Simulation summary

monoclinic Ca6ON2F3 in C2/m, monoclinic by r²SCAN shifted to the HSE06 gap => theoretical onset above band gap 0.28 eV, onset of direct absorption at 10 per μm 1.62 eV, direct absorption at 589 nm 4.9 per μm, efficiency of an ideal solar cell 0.5 μm thick by direct absorption 24.0 %
tetragonal AgBaSeF in P4/nmm, tetragonal, Mn substitutional on Ag (Mn_Ag), defect formation energy minimized over growth conditions by r²SCAN with HSE06 band edges (remark: further charges may be stable) => formation energy with Fermi level at valence band top (charge +1) -0.95 eV
RuAl(110) (Pm-3m)/Cu2O(110) (Pn-3m) junction by r²SCAN+rVV10 (remark: this method failed a lab check: work of separation) => work of separation 2.38 J/m²
Tb3WO6(BO3) in P63, W vacancy by r²SCAN with HSE06 band edges (remark: further charges may be stable) => emission width at 300 K (electron capture at charge -1) 0.63 eV
monoclinic magnesium tetraphosphide in P2_1/c, monoclinic by HSE06 + SOC => undoped Seebeck coefficient (third, 600 K) 107 μV/K
MgVB4 in P6/mmm by r²SCAN + SOC => magnetic anisotropy constant 0.014 MJ/m³, magnetic anisotropy energy 0.0047 meV per magnetic atom
SiC2N4(110) (Pn-3m)/Cu3NbSe4(110) (P-43m) junction by r²SCAN+rVV10 => shortest distance across 1.94 Å
monoclinic Al2InN3 in Cc, monoclinic by r2SCAN => refractive indices for light polarised (at θ = 33° from z and φ = 180° from x) 2.252, refractive indices for light polarised (at θ = 57° from z and φ = 0° from x) 2.279
I41md NbP(001) on Fm-3m ErSb(100) by r²SCAN+rVV10 (remark: the work of separation and contact potential missed their lab checks) => work of separation 0.92 J/m², contact potential 0.46 eV
Ca3Pt2Ge2 in Pbcm by r2SCAN => field gradient Vzz (Pt) 41.1 ×10²¹ V/m², field gradient's asymmetry (Pt) 0.37
monoclinic AgCu2Ca2 in C2/c, monoclinic, neutral Ca-site vacancy (V_Ca), under calcium-rich conditions by r2SCAN (remark: ends as Cu on Ca's site beside a vacancy of Cu) => change of net moment 0.0 μB
triclinic Mn5NaS8 in P1, triclinic by r2SCAN => electron mass (at 25° from [1−1−1]) 1.2 m_e, electron mass (at 29° from [110]) 1.5 m_e, electron mass (at 16° from c) 3.6 m_e
tetragonal IrRb4O5 in I4, tetragonal by r2SCAN => field gradient Vzz (Ir) 59.3 ×10²¹ V/m², field gradient's asymmetry (Ir) 0.00
rhombohedral InScO3 in R-3, rhombohedral, interstitial Sc (Sc_i), defect formation energy minimized over growth conditions by r²SCAN with HSE06 band edges (remark: further charges may be stable) => formation energy with Fermi level at valence band top (charge +1) 1.95 eV
hexagonal AgBaSb in P6_3/mmc, hexagonal by GW (G0W0 from HSE06) => theoretical least direct gap 1.31 eV, theoretical band gap with spin-orbit coupling 0.60 eV, theoretical least direct gap with spin-orbit coupling 1.17 eV
Sc3TiCo4 in P4/mmm by r²SCAN + SOC => magnetic anisotropy constant -0.051 MJ/m³, magnetic anisotropy energy -0.0095 meV per magnetic atom
ZnFe(O2)F5 in Imma by r²SCAN+U => net magnetic moment 0.22 μB per atom
Mg6RhIr in Pmm2, 193Ir Mössbauer spectrum by r2SCAN => quadrupole splitting (Ir) -0.59 mm/s, field gradient Vzz (Ir) -3.59 ×10²¹ V/m², field gradient's asymmetry (Ir) 0.59
trigonal AcMnCsBr6 in P-31c, trigonal by r²SCAN + SOC => orbital moments (spins along c, Mn) 0.012 μB, orbital moments (spins along [1 −1 0], Mn) 0.012 μB
Zn2SiO5 in Imm2 by r2SCAN (remark: signs depend on the cell's orientation) => second-harmonic coefficient (d33) -0.17 pm/V
orthorhombic GaCoMnCr in Imm2, orthorhombic by r²SCAN + SOC => magnetic anisotropy constant 0.15 MJ/m³, magnetic anisotropy energy 0.016 meV per magnetic atom
tetragonal Ir2NiSc3 in P4/mmm, tetragonal by r2SCAN => quadrupole coupling size (Ir) 168 MHz, highest NQR line (Ir) 83.8 MHz
AlGaN (75% Al)/InAlN (31.25% In) (substrate: GaN(0001)) by HSE06 + SOC (remark: this method failed a lab check: barrier for holes) => hole barrier from the first layer into the second -0.184 eV
BiW4O12 in Fmmm by r²SCAN+U => mean Bader charge (Bi) 2.04 e, mean Bader charge (W) 3.02 e, mean Bader charge (O) -1.18 e
orthorhombic Ga2InN3 in Cmc2_1, orthorhombic, Mg substitutional on In (Mg_In), in equilibrium with the host's decomposition products by r²SCAN with HSE06 band edges => formation energy with Fermi level in mid gap 0.88 eV
GaAlO3 in Pna21 by r2SCAN (remark: signs depend on the cell's orientation) => ions' part of the Pockels coefficient (r42) -0.07 pm/V, ions' part of the Pockels coefficient (r51) 0.03 pm/V
beta-stannous pyrophosphate, electron transport by HSE06 + SOC => Seebeck coefficient at 600 K (doping 1e+21 per cm³) -25 μV/K
ScN(100) (Fm-3m) deposited on SiC(110) (F-43m) by HSE06 (remark: this method missed its lab check) => valence offset (film less substrate) -0.06 eV
Pt2AuIn4 in R-3m by r2SCAN => field gradient Vzz (Pt) -18.6 ×10²¹ V/m², field gradient's asymmetry (Pt) 0.00, field gradient Vzz (Au) -34.9 ×10²¹ V/m², field gradient's asymmetry (Au) 0.00, quadrupole coupling size (Au) 461 MHz, highest NQR line (Au) 231 MHz
MoPd2Au in P4/mmm by r2SCAN => quadrupole coupling size (Pd) 5.83 MHz, highest NQR line (Pd) 1.75 MHz, field gradient Vzz (Au) 10.6 ×10²¹ V/m², field gradient's asymmetry (Au) 0.00, quadrupole coupling size (Au) 140 MHz, highest NQR line (Au) 70.0 MHz
2D heterostructure Bi2Te2S/GeBi2Te4 by r²SCAN+rVV10 with HSE06 band edges => electron barrier from the lower sheet into the upper -0.215 eV
tetragonal PtPd2Fe in P4/mmm, tetragonal by r²SCAN + SOC => magnetic anisotropy constant 0.047 MJ/m³, magnetic anisotropy energy 0.017 meV per magnetic atom